Computed values

a-Sn0.64Ge0.21In0.15O1.925
functional: r2SCAN+rVV10
remark: a learned potential made the glass
density: 6.205 g/cm³
Young's modulus: 110.989 GPa
mean coordination of the cations: 5.570
mean bond length: 2.037 Å
formation energy: -1.734 eV/atom

amorphous Zn79Al21 oxide
functional: r2SCAN+rVV10
remark: a learned potential made the glass
density: 4.92 g/cm³

a-La0.64Hf0.3Zr0.06O1.68
functional: r2SCAN+rVV10
remark: a learned potential made the glass
density: 7.134 g/cm³
Young's modulus: 98.759 GPa
mean coordination of the cations: 6.607
mean bond length: 2.358 Å
formation energy: -3.743 eV/atom

a-Sb9Si15Te76
functional: r2SCAN+rVV10
remark: a learned potential made the glass
density: 5.12 g/cm³

Cr21Fe69Nb10 metallic glass
functional: r²SCAN
remark: a learned potential made the glass; some cells are partly ordered
density: 7.58 g/cm³

a-Ge33Se33Si34
functional: r2SCAN+rVV10
remark: a learned potential made the glass
density: 3.98 g/cm³

amorphous Fe56B35Ga9
functional: r²SCAN
remark: a learned potential made the glass
density: 7.03 g/cm³

a-Ge15Te85
functional: r2SCAN+rVV10
remark: a learned potential made the glass
density: 5.55 g/cm³

an amorphous solid of 62.5% Si3N4, 37.5% AlN by moles
functional: r2SCAN+rVV10
remark: a learned potential made the glass
density: 3.06 g/cm³

a-Ge20S29.1Sb9Te41.9
functional: a learned potential
density: 4.530 g/cm³
number density: 30.908 atoms/nm³
mean coordination: 2.607

a-Si0.63Ge0.26Nb0.11O2.055
functional: r2SCAN+rVV10
remark: a learned potential made the glass
density: 2.84 g/cm³

a-As34Ga24Se42
functional: r2SCAN+rVV10
remark: a learned potential made the glass
density: 4.74 g/cm³

a-In0.55Ga0.45O1.5
functional: r2SCAN+rVV10
remark: a learned potential made the glass
density: 6.32 g/cm³

a-Ga27Ge5Se21Te47
functional: r2SCAN+rVV10
remark: a learned potential made the glass
density: 5.16 g/cm³

a-Si0.69Mg0.31OxNy (N/(N+O) = 0.25)
functional: r2SCAN+rVV10
remark: a learned potential made the glass
density: 2.76 g/cm³

a-Ge35Sb26Se39
functional: r2SCAN+rVV10
remark: a learned potential made the glass
density: 5.20 g/cm³